Calculated properties

barium zinc fluoride in #36; HSE06 hybrid DFT; theoretical band gap 7.14 eV
RbAg2Cl3 (rubidium silver chloride) in #36; HSE06 hybrid DFT; theoretical band gap 3.43 eV
As2I4O in #2; HSE06 hybrid DFT; theoretical band gap 2.49 eV
Ba3Tm2S6 (barium thulium sulfide) in #139; HSE06 hybrid DFT (remark: 4f levels left out); theoretical band gap 2.46 eV
Cr2Mg9Sb2Se7 in #139; r²SCAN+rVV10; theoretical band gap 0.00 eV
Tl2PbZrSe4 (thallium lead zirconium selenide) in #15; HSE06 hybrid DFT; theoretical band gap 1.07 eV
RaHfF6 (radium hafnium fluoride) in #148; r²SCAN+rVV10; theoretical band gap 8.16 eV
CuAu-ordered AISe; r²SCAN+rVV10; theoretical band gap 0.17 eV [experimental value: AgInSe2 (chalcopyrite, I-42d): band gap 1.24 eV (300 K)]
Rb2PbTa2O7 in I4/mmm; r2SCAN meta-GGA; theoretical band gap 2.62 eV
PI4Cl3 in P21/m; HSE06 hybrid DFT; theoretical band gap 2.33 eV
LuYIr8B8 in P-4m2; r2SCAN meta-GGA; theoretical band gap 0.00 eV
MnFe2TcO6 (manganese iron technetium oxide) in #146; r²SCAN+U; theoretical band gap 1.23 eV
Li2BaTiSe4 (lithium barium titanium selenide) in #70, spin-restricted; DFT (PBE); theoretical band gap 1.34 eV
Ti4TaSi3 in I4/mcm; DFT (PBE); theoretical band gap 0.00 eV
TlLuS2 (thallium lutetium sulfide) in #166; HSE06+D3; theoretical band gap 1.70 eV
Ba2ScAlTe5 in Cmc21, start: r²SCAN; GW (G₀W₀@r²SCAN); theoretical band gap 2.22 eV